Computed values

Zr2TiInN (P4/mmm) by r²SCAN → modulus of rigidity (G) 53.8 GPa, Young's modulus 144 GPa, Poisson's ratio σ 0.34, crystallographic density Dx 6.94 g/cm³, K 150 GPa, universal elastic anisotropy index 3.1
AgC4NH3I (P-1, #2) by r2SCAN+rVV10 → DOS effective mass m*_DOS (holes) 2.8 mₑ, hole effective density of states (Nv) at room temperature 1.2e+20 per cm³, energy separation between the two highest valence bands 0.19 eV